Simulation summary

crystal  space group  method  D(EF) [per eV per atom]
Hf4ZnGa11  P4mm  r2SCAN  0.22
Au4In  C2/m  r2SCAN  0.28
Sb4O6I  C2/m  r²SCAN+rVV10  0.25
Sc2ZrSe4  C2/m  r2SCAN  0.17